InNiSb in F4̄3m, (110) surface plane, 8.7 Å slab by GGA-PBEsol => near-Fermi-level density of states (DOS, window half-width ≈ 0.2 eV) 0.356 states/eV per atom
CaMgBi in I4/mmm, (100) surface, 6.8 Å film by v2-sregTM (remark: doubtful) => near-Fermi-level density of states (DOS, window half-width ≈ 0.2 eV) 0.450 states/eV per atom